tetragonal WPt8(001) [I4/mmm, #139] (7.8 Å film) was studied in GGA-PBEsol, where its DOS within ~0.2 eV of EF equals 1.149 states/eV per atom. Within r2SCAN+D3(BJ), monoclinic Sr5Ga2(001) [C2/c, #15] (8.1 Å film) is found to have a DOS within ~0.2 eV of EF of 1.090 states/eV per atom. Within HSE, rhombohedral CuGeAsSe [R3m, #160] is found to have a DOS within ~0.2 eV of EF of 0.035 states/eV per atom. Within SG4, orthorhombic UMoC2(001) [Pnma, #62] (16.5 Å film) is found to have a DOS within ~0.2 eV of EF of 1.065 states/eV per atom. hexagonal NbMoSi [P-62m, #189] was studied in r²SCAN, where its DOS within ~0.2 eV of EF equals 0.371 states/eV per atom. hexagonal Mg3Zr4(0001) [P63/m, #176] (12.4 Å film) was studied in r²SCAN, where its DOS within ~0.2 eV of EF equals 0.993 states/eV per atom. tetragonal MgLa2P2 [P4/mbm, #127] was studied in r2SCAN+SOC, where its DOS within ~0.2 eV of EF equals 0.167 states/eV per atom. A 2D form of monoclinic MoVTe4 [Cm, #8] (2 layers) was studied in r2SCAN+D3(BJ), where its DOS within ~0.2 eV of EF equals 0.477 states/eV per atom. The (11-20) surface of Sc2AsS [R-3m] (9.3 Å film) was studied in HSE, where its DOS within ~0.2 eV of EF equals 0.407 states/eV per atom. Within LDA, hexagonal NbPtCu(11-20) [P-6m2, #187] (4.3 Å film) is found to have a DOS within ~0.2 eV of EF of 1.030 states/eV per atom. Within r²SCAN, tetragonal Zr4Ag [I4/m, #87] is found to have a DOS within ~0.2 eV of EF of 0.925 states/eV per atom. A (010) film of Sc6Au5Ag (about 7 Å thick ({110} on the underlying cubic axes)) was studied in r²SCAN, where its DOS within ~0.2 eV of EF equals 0.975 states/eV per atom. Within HSE, the (010) surface of Ca2LaIr [Pnma] (4.8 Å film) is found to have a DOS within ~0.2 eV of EF of 0.439 states/eV per atom. monoclinic ZrCoSi(010) [P21/m, #11] (3.8 Å film) was studied in GGA-PBEsol, where its DOS within ~0.2 eV of EF equals 0.823 states/eV per atom. monoclinic InGa3AsSb3(010) [Cm, #8] (11.0 Å film) was studied in GGA-PBEsol, where its DOS within ~0.2 eV of EF equals 0.390 states/eV per atom. rhombohedral V2CAs2 [R-3m, #166] was studied in HSE12s, where its DOS within ~0.2 eV of EF equals 0.422 states/eV per atom.